DFT (r2SCAN) predicts that Au on Si's site next to N on Si's site in diamond cubic Si (Fd-3m) (charge +1, Cs symmetry, local vibrational mode: the 2nd highest of 2) has a harmonic wavenumber shift Δν for ¹⁵N-for-¹⁴N substitution at the defect's nitrogen atom of -16.8 cm-1 and a change in harmonic wavenumber when one silicon-28 atom 1.86 Å from the defect's nitrogen is replaced by silicon-30 of -2.3 cm-1.
DFT (r2SCAN) gives interstitial C neighboring N at an interstitial site (C_i–N_i) in 4H-SiC (4H polytype, charge +1, Cs symmetry, local vibrational mode: the 4th highest of 5, mainly a stretch of Si-C) (remark: may lie within the host's longitudinal optical band) a harmonic isotope shift ν(¹³C) − ν(¹²C) for substitution of the defect C atom of -6.6 cm-1.
DFT (r2SCAN) gives C on O's site next to Si on Hf's site in monoclinic HfO2 (P21/c) (charge +4, at a 3-fold site of O, C1 symmetry, local vibrational mode: the 2nd highest of 3, mainly a stretch of O-C) (remark: its lab check passed, but had no case like this) a harmonic isotope shift ν(¹³C) − ν(¹²C) for substitution of the defect C atom of -35.2 cm-1 and a Δω_harm (¹⁶O → ¹⁸O at an O site 1.30 Å from the defect C) of -22.6 cm-1.
DFT (r2SCAN) predicts that a C dopant on an O site neighboring a Ge dopant on a Si site (C_O–Ge_Si) in alpha-quartz SiO2 (P3221) (charge 0, C1 symmetry, local vibrational mode: the only one, an asymmetric Si-C-Ge stretch, in a phonon gap) (remark: its lab check passed, but had no case like this) has a harmonic isotope shift ν(¹³C) − ν(¹²C) for substitution of the defect C atom of -28.4 cm-1.
DFT (r2SCAN) gives H at an interstitial site neighboring interstitial O (H_i–O_i) in beta-Ga2O3 (charge -1, C1 but nearly Cs symmetry, local vibrational mode: the highest of 5, mainly a stretch of O-H) (remark: rough, as the stretch pulls hard on its neighbours) a H→D isotope shift of the defect's harmonic vibrational frequency of -789.0 cm-1, a H/D wavenumber ratio in the harmonic approximation on deuteration of the defect of 1.369 and a harmonic ¹⁶O → ¹⁸O isotope shift for the defect O atom of -10.0 cm-1.
DFT (r2SCAN) predicts that In on Ga's site next to interstitial H in wurtzite GaN (P63mc) (charge +1, Cs symmetry, local vibrational mode: the 6th highest of 6, mostly of atoms other than the defect's H, in a phonon gap) (remark: its lab check passed, but had no case like this) has a H→D isotope shift of the defect's harmonic vibrational frequency of -11.8 cm-1, a H/D wavenumber ratio in the harmonic approximation on deuteration of the defect of 1.028 and a harmonic ¹⁴N → ¹⁵N isotope shift for an N atom 1.03 Å from the defect H atom of -11.9 cm-1.
DFT (r2SCAN) predicts that a Zr dopant on an Al site neighboring H at an interstitial site (Zr_Al–H_i) in corundum (Al2O3) (charge -2, C3 symmetry, local vibrational mode: the highest of 2, an asymmetric Al-H-Zr stretch) (remark: rough, as the stretch pulls hard on its neighbours) has a H→D isotope shift of the defect's harmonic vibrational frequency of -696.3 cm-1 and a H/D wavenumber ratio in the harmonic approximation on deuteration of the defect of 1.405.
DFT (r2SCAN) predicts that a C dopant on a Si site (C_Si) in β-Si3N4 (charge 0, Cs symmetry, local vibrational mode: the 2nd highest of 3, in a phonon gap) (remark: its lab check passed, but had no case like this; may lie within the host's longitudinal optical band) has a harmonic isotope shift ν(¹³C) − ν(¹²C) for substitution of the defect C atom of -7.5 cm-1.